Simulation summary

Rb<sub>2</sub>AgNbS<sub>4</sub> (rubidium silver niobium sulfide) (Fddd), (0 1 0) facet, 6.8 Å thick
functional: PBEsol
calculated band gap: 2.07 eV

Rb2Pt4SeS5 (Cm)
functional: r²SCANh
calculated band gap: 2.00 eV